Simulation summary

We ran LC-ωPBE-D3(BJ)/SMD//B3LYP-D4 on HF-mediated Si–N bond cleavage in the Si(NH<sub>2</sub>)<sub>2</sub>F-NHSiH<sub>3</sub> cluster model of SiN_x in water (6 further explicit waters, etchant at 1 mol/L, associative path) (remark: this method missed its lab check; in ωB97M-V/SMD it lies below a neighboring minimum, so is no barrier from that side) and found that its ΔG‡ for H transfer via TS3 measured from the separated reactants at 25 °C is -3.7 kJ mol⁻¹ and its Gibbs energy ΔG of the 2-fold H-transfer transition state TS4 referenced to the separate reactants at 25 °C is -28.0 kJ mol⁻¹.
We ran ωB97M-V/SMD//B3LYP-D4 on the aqueous cleavage of the Si-Si bond of SiH2(SiH3)-SiH3 (a cluster model of silicon) by OH⁻ (3 further explicit waters, etchant at 1 mol/L, associative path) (remark: this method missed its lab check; in ωB97M-V/SMD it lies below a neighboring minimum, so is no barrier from that side) and found that its ΔG‡ for H transfer via TS3 measured from the separated reactants at 25 °C is 34.3 kJ mol⁻¹.
We ran LC-ωPBE-D3(BJ)/SMD//B3LYP-D4 on Si-N hydrolysis of Si(OSiH<sub>3</sub>)<sub>2</sub>(NH<sub>2</sub>)-NHSiH<sub>3</sub> (SiON cluster model) by H2O(l) (3 further explicit waters, in pure water, associative path) (remark: this method missed its lab check; in ωB97M-V/SMD it lies below a neighboring minimum, so is no barrier from that side) and found that its relative Gibbs energy of TS3 (Si-N scission, 25 °C, separated reactants = 0) is 14.4 kJ mol⁻¹.
When SiGe oxide etching by aqueous HF plus H<sub>3</sub>O⁺ (cluster SiF<sub>3</sub>-OGe(OH)<sub>3</sub>, Si-O bond broken) (3 further explicit waters, etchant at 1 mol/L, its parts already together, associative path) is calculated with LC-ωPBE-D3(BJ)/SMD//B3LYP-D4 (remark: this method missed its lab check; in ωB97M-V/SMD it lies below a neighboring minimum, so is no barrier from that side), the ΔG‡ for H transfer via TS3 measured from the separated reactants at 25 °C is 19.4 kJ mol⁻¹.
We ran PBE0-D3(BJ)/SMD//B3LYP-D4 on the reaction in water of the OH⁻ anion with the silicon nitride model compound Si(NHSiH<sub>3</sub>)<sub>2</sub>(OH)-NHSiH<sub>3</sub> to break the Si–N bond (3 further explicit waters, etchant at 1 mol/L, associative path) (remark: this method missed its lab check; in ωB97M-V/SMD it lies below a neighboring minimum, so is no barrier from that side) and found that its relative Gibbs energy of TS3 (Si-N scission, 25 °C, separated reactants = 0) is 50.0 kJ mol⁻¹.
We ran DLPNO-CCSD(T)/CBS//B3LYP-D4 plus ωB97M-V/SMD solvation on the splitting of Si(OH)<sub>3</sub>-OSiH<sub>3</sub> (model cluster for SiO<sub>2</sub>) at its Si–O bond by aqueous HF with two etchant molecules taking part (3 further explicit waters, etchant at 1 mol/L, its parts already together, associative path) (remark: this method missed its lab check; in ωB97M-V/SMD it lies below a neighboring minimum, so is no barrier from that side) and found that its relative Gibbs energy of TS3 (Si-O scission, 25 °C, separated reactants = 0) is 44.2 kJ mol⁻¹.
We ran r2SCAN-D4/SMD//B3LYP-D4 on Ta–O bond cleavage in TaO(OH)<sub>2</sub>-OTaO(OH)<sub>2</sub> (a cluster model of Ta<sub>2</sub>O<sub>5</sub>) by H<sub>2</sub>SO<sub>4</sub> in aqueous solution (3 further explicit waters, etchant at 1 mol/L, its parts already together, a path on which the metal first binds the new group) (remark: this method missed its lab check; in ωB97M-V/SMD it lies below a neighboring minimum, so is no barrier from that side; includes the metal's uptake of water; the metal may hold too few waters; forms with a further bridge, which can be much lower, were left out) and found that its ΔG‡ for H transfer via TS3 measured from the separated reactants at 25 °C is -88.4 kJ mol⁻¹.
When the aqueous cleavage of the Si-O bond of SiF3-OH by H3PO4 (3 further explicit waters, etchant at 1 mol/L, associative path) is calculated with LC-ωPBE-D3(BJ)/SMD//B3LYP-D4 (remark: this method missed its lab check; in ωB97M-V/SMD it lies below a neighboring minimum, so is no barrier from that side), the ΔG‡ for H transfer via TS3 measured from the separated reactants at 25 °C is 12.4 kJ mol⁻¹.